{"compound": "niobium nitride", "space_group": "P6̄m2", "system": "Be solute, rich limits set by the pure elements or spontaneous vacancies, ignoring other compounds", "method": "optB86b-vdW on r2SCAN geometries", "remark": "not checked against measurements", "activation energy for interstitial diffusion at equilibrium under Nb-rich conditions, referenced to the most stable site [eV]": 4.77, "activation energy for interstitial diffusion at equilibrium under N-rich conditions, referenced to the most stable site [eV]": 6.16}
{"compound": "molybdenum mononitride", "space_group": "Pnma", "system": "Au solute, rich limits set by the pure elements or spontaneous vacancies, ignoring other compounds", "method": "r2SCAN", "remark": "not checked against measurements; the perfect host can distort, which makes this less sure; this route is in doubt", "activation energy for interstitial diffusion at equilibrium under Mo-rich conditions, referenced to the most stable site [eV]": 7.80, "activation energy for interstitial diffusion at equilibrium under N-rich conditions, referenced to the most stable site [eV]": 8.83}